SrPbPI (space group Pmm2, No. 25) was studied in GLLB-SC (remark: doubtful), where its average electron effective mass equals 0.82 m_0.